Simulation summary

Compound; Symmetry; Method; Result
VBrF; C2/m; r²SCAN+U+rVV10; "closest V–F contact distance 2.08 Å; closest V–Br contact distance 2.62 Å"
La2Ni2Ag; Cmmm, #65; r2SCAN; "dNN(Ni–Ni) 2.46 Å; closest Ni–Ag contact distance 2.83 Å; closest La–Ni contact distance 2.94 Å"
BiCrO4Cl; C2/m, #12; r2SCAN; "closest Cr–O contact distance 1.60 Å; closest Bi–O contact distance 2.31 Å; closest Bi–Cl contact distance 2.65 Å"
Y5Sc4Mg; P2/m, #10; r2SCAN; "closest Y–Mg contact distance 3.15 Å; closest Y–Sc contact distance 3.27 Å; dNN(Sc–Sc) 3.35 Å"
Pt2AuZn8; Immm; r2SCAN; "closest Pt–Zn contact distance 2.59 Å; closest Au–Zn contact distance 2.67 Å"
BaPt2As2; P2_1/m, #11; r2SCAN; "closest Pt–As contact distance 2.53 Å; closest Ba–Pt contact distance 3.23 Å"
V5Mn; Cmmm, #65; r2SCAN; "dNN(V–V) 2.55 Å; closest V–Mn contact distance 2.56 Å"
InPaSe3; Cmcm, #63; r²SCAN+rVV10; "closest Pa–Se contact distance 2.77 Å; closest In–Se contact distance 3.02 Å"
LiCmTe2; R-3m; r²SCAN+rVV10; "closest Li–Te contact distance 3.05 Å; closest curium–tellurium separation 3.12 Å"
Ce2SeBr2; R-3m, #166; r²SCAN+rVV10; "closest Ce–Se contact distance 2.95 Å; closest Ce–Br contact distance 3.05 Å"
C6H8N3O9PPb; P-1, #2; r²SCAN+rVV10; "closest O–H contact distance 1.01 Å; closest N–H contact distance 1.05 Å; closest C–H contact distance 1.08 Å; closest O–N contact distance 1.23 Å; closest C–N contact distance 1.34 Å; closest P–O contact distance 1.50 Å"
RbAuGeS3; C2/m; r²SCAN+rVV10; "closest Ge–S contact distance 2.19 Å; closest Au–S contact distance 2.30 Å; closest Rb–S contact distance 3.50 Å"
Ba2AuAs; R3m, #160; r²SCAN+rVV10; "closest Ba–As contact distance 3.21 Å; closest Ba–Au contact distance 3.45 Å"
Zr3GeSi; Cmmm, #65; r2SCAN; "dNN(Si–Si) 2.48 Å; dNN(Ge–Ge) 2.58 Å; closest Zr–Si contact distance 2.76 Å; closest Zr–Ge contact distance 2.78 Å"
PbPuO5; C2/c, #15; r2SCAN; "closest Pu–O contact distance 1.83 Å; closest Pb–O contact distance 2.37 Å"
YbCo2Ge2; I4/mmm, #139; r2SCAN; "closest Co–Ge contact distance 2.31 Å; closest Yb–Ge contact distance 3.06 Å"